Calculated properties

According to vdW-DF-cx, GeS2 in P4_2/nmc has a theoretical widest DOS gap near the Fermi level EF of 0.860 eV and a theoretical HOMO-LUMO gap of 0.860 eV. When GeS2 (phase not stated) is measured, the band gap is 3.4 eV.